First-principles data

clean Si(001)-2×1 with rebonded SB steps, reaction SiH3Cl(g) → SiH2Cl* + H* (dissociative adsorption) at the two atoms of the upper terrace's last dimer (bare Si and bare Si), 4.73 nm² cell
functional: r2SCAN+rVV10
remark: not checked against measurements; the steps were kept buckled, though a level form with spins is lower in some methods
adsorption energy before reaction, E(adsorbed) − E(separated): -0.36 eV
E(product) − E(separated reactants): -2.18 eV